the gas-phase protolysis MoF5 + CH3OH → Mo(CH3O)F4 + HF was studied in CCSD(T)//ωB97X-D3(BJ) (remark: the same calculation in ωB97M-V missed its lab check on activation energies; its basis overbinds saddles with such heavy atoms, so the barrier is probably too low), where its activation enthalpy at 298 K (from separated reactants, doublet path) equals -30.6 kJ/mol. Within ωB97M-V//ωB97X-D3(BJ), the gas-phase protolysis Mo((CH3)3CN)2(N(CH3)2)2 + CH3OH → Mo((CH3)3CN)2(N(CH3)2)(CH3O) + HN(CH3)2 (remark: this method missed its lab check on activation energies) is found to have an activation enthalpy at 298 K (from separated reactants, singlet path) of 0.2 kJ/mol. Within PW6B95-D3(BJ)//ωB97X-D3(BJ), the gas-phase oxidative addition of CH3CH2I to Rh(Me-amd)(CO), giving Rh(Me-amd)(C2H5)I(CO) (Me-amd: N,N'-dimethylacetamidinate) (remark: the same calculation in ωB97M-V missed its lab check on activation energies; backside and radical paths weren't searched) is found to have an activation enthalpy at 298 K (from separated reactants, singlet path) of -43.8 kJ/mol. Within CCSD(T)//ωB97X-D3(BJ), the gas-phase protolysis SiF4 + HBr → SiBrF3 + HF (remark: the same calculation in ωB97M-V missed its lab check on activation energies; its basis overbinds saddles with such heavy atoms, so the barrier is probably too low) is found to have an activation enthalpy at 298 K (from separated reactants, singlet path) of 176.7 kJ/mol. Within PW6B95-D3(BJ)//ωB97X-D3(BJ), the gas-phase protolysis B(CH3)3 + CH3CH2OH → B(CH3)2(OCH2CH3) + CH4 (remark: the same calculation in ωB97M-V missed its lab check on activation energies) is found to have an activation enthalpy at 298 K (from separated reactants, singlet path) of 77.4 kJ/mol. Within r2SCAN-D4//ωB97X-D3(BJ) (ωB97X-V for some structures), the gas-phase reaction MoO2(acac)2 + SiH(NH2)3 → MoH(O)2(acac) + Si(NH2)3(OC(CH3)(CHC(O)(CH3))) (second reactant: a molecular model of a hydride on nitride; surface modeled: silicon nitride; acac: acetylacetonate) (remark: not checked against measurements; part of the path wasn't followed, so the barrier may be higher) is found to have an activation enthalpy at 298 K (from separated reactants, singlet path) of 110.9 kJ/mol. Within PW6B95-D3(BJ)//ωB97X-D3(BJ), the gas-phase conversion of SiHF2N(CH3)2 to SiF3N(CH3)2 via protonolysis by HF with release of H2 (remark: the same calculation in ωB97M-V missed its lab check on activation energies) is found to have an activation enthalpy at 298 K (from separated reactants, singlet path) of 99.8 kJ/mol. the gas-phase conversion of GaH2F to GaH3 via protonolysis by H2 with release of HF was studied in r2SCAN-D4//ωB97X-D3(BJ) (remark: the same calculation in ωB97M-V missed its lab check on activation energies; the saddle lies below the separated products), where its activation enthalpy at 298 K (from separated reactants, singlet path) equals 87.7 kJ/mol. Within r2SCAN-D4//ωB97X-D3(BJ), gas-phase ligand exchange between BBr3 and SiCl(CH3)3 to form BBr2Cl and SiBr(CH3)3 (remark: not checked against measurements) is found to have an activation enthalpy at 298 K (from separated reactants, singlet path) of 102.4 kJ/mol. gas-phase ligand exchange between SiF4 and SiH2Cl2 to form SiHF3 and SiHCl2F was studied in PW6B95-D3(BJ)//ωB97X-D3(BJ) (remark: not checked against measurements), where its activation enthalpy at 298 K (from separated reactants, singlet path) equals 161.0 kJ/mol. Within CCSD(T)//ωB97X-D3(BJ), the gas-phase silylation reaction RuCl4 + SiH2Cl2 → Ru(SiHCl2)Cl3 + HCl (remark: not checked against measurements; a ground state's spin is unsure; part of the path wasn't followed, so the barrier may be higher; its basis overbinds saddles with such heavy atoms, so the barrier is probably too low) is found to have an activation enthalpy at 298 K (from separated reactants, singlet path) of 59.8 kJ/mol. the gas-phase abstraction Rh(MeCp)(chd) + NH2 → Rh(cyclo[C(CH2)CHCHCHCH])(chd) + NH3 (chd: 1,3-cyclohexadiene) was studied in r2SCAN-D4//ωB97X-D3(BJ) (remark: the same calculation in ωB97M-V missed its lab check on activation energies), where its activation enthalpy at 298 K (from separated reactants, doublet path) equals -2.0 kJ/mol. the gas-phase conversion of Pt(CH3)2(CO)2 to Pt(NH2NH)(CH3)(CO)2 via protonolysis by N2H4 with release of CH4 was studied in PW6B95-D3(BJ)//ωB97X-D3(BJ) (remark: the same calculation in ωB97M-V missed its lab check on activation energies), where its activation enthalpy at 298 K (from separated reactants, singlet path) equals 175.4 kJ/mol. Within r2SCAN-D4//ωB97X-D3(BJ), the gas-phase protolysis Ta(NH2)3I2 + NH3 → Ta(NH2)4I + HI (remark: the same calculation in ωB97M-V missed its lab check on activation energies; the saddle lies below the separated products) is found to have an activation enthalpy at 298 K (from separated reactants, singlet path) of 16.4 kJ/mol. Within ωB97M-V//ωB97X-D3(BJ), the gas-phase ligand exchange NbHF4 + SiH4 → NbH2F3 + SiH3F (remark: not checked against measurements) is found to have an activation enthalpy at 298 K (from separated reactants, singlet path) of 72.4 kJ/mol. Within PBE0-D3(BJ)//ωB97X-D3(BJ), the gas-phase abstraction AlH(CH3)2 + CF3 → AlH(CH2)(CH3) + CHF3 (remark: the same calculation in ωB97M-V missed its lab check on activation energies) is found to have an activation enthalpy at 298 K (from separated reactants, doublet path) of 22.5 kJ/mol. the gas-phase protolysis SiH3N(CH3)2 + CH3CH2OH → SiH3OCH2CH3 + HN(CH3)2 was studied in ωB97M-V//ωB97X-D3(BJ) (remark: this method missed its lab check on activation energies), where its activation enthalpy at 298 K (from separated reactants, singlet path) equals 51.2 kJ/mol. the gas-phase protolysis Ti(OH)Cl3 + H2O → Ti(OH)2Cl2 + HCl was studied in ωB97M-V//ωB97X-D3(BJ) (remark: this method missed its lab check on activation energies), where its activation enthalpy at 298 K (from separated reactants, singlet path) equals 32.8 kJ/mol. Within r2SCAN-D4//ωB97X-D3(BJ), the gas-phase protolysis TiCpCl2F + HF → TiCpClF2 + HCl (remark: the same calculation in ωB97M-V missed its lab check on activation energies) is found to have an activation enthalpy at 298 K (from separated reactants, singlet path) of 9.2 kJ/mol. Within PBE0-D3(BJ)//ωB97X-D3(BJ), the gas-phase conversion of SiH2I2 to SiH2IOCH2CH3 via protonolysis by CH3CH2OH with release of HI (remark: the same calculation in ωB97M-V missed its lab check on activation energies) is found to have an activation enthalpy at 298 K (from separated reactants, singlet path) of 14.6 kJ/mol. the gas-phase protolysis MoO2(acac)2 + (CH3)3CNH2 → MoO2((CH3)3CNH)(acac) + Hacac (Hacac: acetylacetone (enol), acac: acetylacetonate) was studied in PW6B95-D3(BJ)//ωB97X-D3(BJ) (remark: the same calculation in ωB97M-V missed its lab check on activation energies; the saddle lies below the separated products), where its activation enthalpy at 298 K (from separated reactants, singlet path) equals 16.0 kJ/mol. the gas-phase reaction between B(CH3)3 and atomic Br yielding B(CH2)(CH3)2 and HBr by abstraction was studied in PW6B95-D3(BJ)//ωB97X-D3(BJ) (remark: the same calculation in ωB97M-V missed its lab check on activation energies; the saddle lies below the separated products), where its activation enthalpy at 298 K (from separated reactants, doublet path) equals 24.8 kJ/mol. Within PW6B95-D3(BJ)//ωB97X-D3(BJ), the gas-phase addition reaction of MoO2Br2 with H2S giving MoO(OH)(SH)Br2 (remark: not checked against measurements) is found to have an activation enthalpy at 298 K (from separated reactants, singlet path) of 81.7 kJ/mol. the gas-phase ligand exchange Sn(CH3)4 + Si(CH3)3(N(CH3)2) → Sn(N(CH3)2)(CH3)3 + Si(CH3)4 was studied in ωB97M-V//ωB97X-D3(BJ) (remark: not checked against measurements), where its activation enthalpy at 298 K (from separated reactants, singlet path) equals 199.6 kJ/mol.